First-principles data

| formula | symmetry | case | theory | remark | formation enthalpy [eV] |
|---|---|---|---|---|---|
| C49 TiSi2 | Cmcm, no. 63 | neutral Ti monovacancy, supercell of 30 atoms, under titanium-rich conditions | OFR2 | doubtful: it includes the strain energy of another functional's geometry | 2.85 |
| Ga3NP2 | I-4m2 | neutral N-on-P antisite, 30-atom cell, from the pure elements | PET-OMat-S (machine-learned potential) | - | 0.25 |
| Mg8LaZn4 | I4/mmm, no. 139 | neutral H in an interstitial position, 52-atom supercell, referenced to the pure elements | DFT (PBEsol) | - | -0.34 |
| Au2Cu3InSn6 | Cm | neutral Sn vacancy (next to 2 Au, 3 Cu, 1 In and 3 Sn), 36-atom cell, from the pure elements | r2SCAN+D3(BJ)+SOC | doubtful: it includes the strain energy of another functional's geometry | 0.43 |
| Sn3Si4Ge7 | R3, no. 146 | neutral Ge monovacancy (site 2 of 3), 28-atom supercell, referenced to the pure elements | DFT (PBEsol) | doubtful: a label or description may not fit the structure that was computed | 2.60 |
| FeCuBi2O6 | R3, no. 146 | neutral Cu monovacancy, 40-atom supercell, referenced to the pure elements | r2SCAN+rVV10 | not the ground state; doubtful: it includes the strain energy of another functional's geometry | 2.26 |
| RbLiCdS2 | C2/m | neutral Li vacancy, 30-atom cell, from the pure elements | hybrid DFT (HSE06) | doubtful: it includes the strain energy of another functional's geometry | 3.91 |
| ScZn2SbO6 | R3 | neutral Sb-on-Sc antisite, 40-atom cell, from the pure elements | r2SCAN+D3(BJ)-ATM | - | 7.93 |
| Ti3Cu | Pm-3n, no. 223 | neutral Cu monovacancy, supercell of 32 atoms, under titanium-rich conditions | r2SCAN+rVV10 | doubtful: it includes the strain energy of another functional's geometry | 2.78 |
| W2TiMoTe8 | Pmm2, no. 25 | neutral Te-on-W antisite defect (site 1 of 2), 24-atom supercell, referenced to the pure elements | DFT (r2SCAN) | doubtful: it includes the strain energy of another functional's geometry | 2.78 |
| Zr2Ta2MoC5 | C2/m, no. 12 | neutral C self-interstitial, 30-atom supercell, referenced to the pure elements | hybrid DFT (HSE06) | doubtful: it includes the strain energy of another functional's geometry | 3.28 |
| Ag3CuCo2Sn2 | R-3m, no. 166 | neutral Co monovacancy, 32-atom supercell, referenced to the pure elements | hybrid DFT (HSE06) | doubtful: it includes the strain energy of another functional's geometry | -0.24 |